With DFT (PBEsol), we obtain for ordered CdTe₀.₅S₀.₅ (P4̄m2) an energy of mixing from CdTe and CdS in the F-43m structure of 38.32 meV/atom.